| compound | functional | remark | distance to the nearest Cu atom (at the easiest hop's saddle) [Å] | height above the clean surface's outermost atom (at the easiest hop's saddle) [Å] | Bader charge (at the easiest hop's saddle) [e] | magnitude of its Hirshfeld spin moment (at the easiest hop's saddle) [μB] |
|---|---|---|---|---|---|---|
| a single Ru adatom on Cu(111) with Ta in a quarter of its top layer | r2SCAN+rVV10 | the added element's arrangement is assumed | 2.33 | 1.49 | -0.45 | 1.13 |